At the DFT-r2SCAN level, the (11-1) surface plane of Y2O2(O2) (space group C2/m) shows a ΔE_ads of hydrogen calculated with this attempt's density functional of -1.28 eV.